First-principles data

r2SCAN meta-GGA gives the (102) facet of AgZn2InTe4 (space group I-42m) a surface energy of 0.30 J/m2. r2SCAN+rVV10 predicts that orthorhombic zinc tin nitride (space group Pna21) has a calculated band gap of 0.52 eV.